Calculated properties

DD-PBE0 on HSE06 geometries run on 4H-silicon carbide, N_C–S_C pair, 4H polytype, charge 0, spin 1/2, on the hexagonal site of C and the quasi-cubic site of C, about Cs symmetry, nucleus: Si with 3 C at 1.84 Å and 1 S at 2.33 Å, with the most spin (remark: probably depends on the cell's size) finished: Voronoi spin population of the atom = 0.219 electrons